{"compound": "Sc3RuPt2", "space_group": "P4/mmm", "method": "optPBE-vdW", "remark": "doubtful: it includes the strain energy of another functional's geometry", "E_f [eV/atom]": -1.09}
{"compound": "Sc4SbP2S", "space_group": "Cmmm", "method": "DFT-LDA", "remark": "doubtful: it includes the strain energy of another functional's geometry", "E_f [eV/atom]": -1.53}
{"compound": "LaYGeSe", "space_group": "R3m", "method": "r2SCAN+SOC", "remark": "doubtful: it includes the strain energy of another functional's geometry", "E_f [eV/atom]": -1.65}
{"compound": "RbLiSnCl6", "space_group": "P312", "method": "r2SCAN+D3(BJ)", "E_f [eV/atom]": -1.70}
{"compound": "CuPt-ordered In2PAs", "space_group": "R3m", "method": "DFT (PBEsol)", "E_f [eV/atom]": -0.21}
{"compound": "PdPtNi2Si4", "space_group": "Pm", "method": "DFT (PBEsol)", "E_f [eV/atom]": -0.63}
{"compound": "YRu2BP", "space_group": "Cmcm", "method": "optPBE-vdW", "E_f [eV/atom]": -0.72}
{"compound": "Co2Ag", "space_group": "P-3m1", "method": "DFT-LDA", "remark": "doubtful: it includes the strain energy of another functional's geometry", "E_f [eV/atom]": 0.28}